Simulation summary

Task: estimate the LDA result for Cu$_3$In [P6$_3$/mmc].
Answer: DOS near E$_F$ (about ±0.2 eV) 0.307 states/eV per atom